DFT results

C26H24Cl6Ga2P2 [P-1] | r²SCAN+rVV10 | formation energy -0.21 eV per atom
C8H14CaCl2N6O4 [P-1] | r²SCAN+rVV10 | formation energy -0.66 eV per atom
Zr6InGa3 [Cmcm] | r²SCAN | formation energy -0.53 eV per atom
Y2Mg3 [P4/mmm] | r²SCAN | formation energy -0.09 eV per atom
AgTaTe4 [P-1] | r²SCAN+rVV10 | formation energy -0.22 eV per atom
Na2CuScF7 [Pnma] | r²SCAN | formation energy -3.15 eV per atom
BaYMg6 [P-6m2] | r²SCAN | formation energy 0.01 eV per atom
Cs2NpSnS4 [P2/m] | r²SCAN+rVV10 | formation energy -1.43 eV per atom
MnAlGeO5 [Pnnm] | r²SCAN+U | formation energy -2.42 eV per atom
YCu4Al [Cmmm] | r²SCAN | formation energy -0.33 eV per atom
LaTiGe3 [P63/mmc] | r²SCAN | formation energy -0.78 eV per atom
HfRhAu [I4mm] | r²SCAN | formation energy -0.74 eV per atom
VNi2Zn [Fm-3m] | r²SCAN | formation energy -0.18 eV per atom
Tl3Bi2I9 [P21/c] | r²SCAN+rVV10 | formation energy -0.61 eV per atom
SrCu4Ag8 [I4/mmm] | r²SCAN | formation energy -0.03 eV per atom
Rb3CeBr6 [P2_1/c] | r²SCAN+U | formation energy -2.12 eV per atom
FeNi8 [I4/mmm] | r²SCAN | formation energy -0.06 eV per atom
La15Ge9O [P6_3mc] | r²SCAN | formation energy -1.03 eV per atom
RbK2CrH6 [Fm-3m] | r²SCAN | formation energy -0.27 eV per atom
Na2SrPaF8 [I-4m2] | r²SCAN | formation energy -3.80 eV per atom
V2(HPO4)3(PO4) [P1] | r²SCAN+U | formation energy -2.15 eV per atom
Na2CaNpO4 [P2/m] | r²SCAN+U | formation energy -2.82 eV per atom
Ba4RhPd [P2_1/c] | r²SCAN | formation energy -0.32 eV per atom
TlCdVBr6 [C2] | r²SCAN+U+rVV10 | formation energy -0.99 eV per atom
Rh6Ir2Pt [C2/m] | r²SCAN | formation energy -0.03 eV per atom
FeRhAl2 [P4/mmm] | r²SCAN | formation energy -0.67 eV per atom
C12H24Ca2CoN6O24 [P-1] | r²SCAN+U+rVV10 | formation energy -0.94 eV per atom
V5RuGe2 [P-4m2] | r²SCAN | formation energy -0.48 eV per atom
YSi3 [I4/mmm] | r²SCAN | formation energy -0.32 eV per atom
Mg2(BO3)F [Pnma] | r²SCAN | formation energy -3.10 eV per atom
Pt2CuAl [P4/mmm] | r²SCAN | formation energy -0.75 eV per atom
Mn3Pt12Sn [P4/mmm] | r²SCAN | formation energy -0.48 eV per atom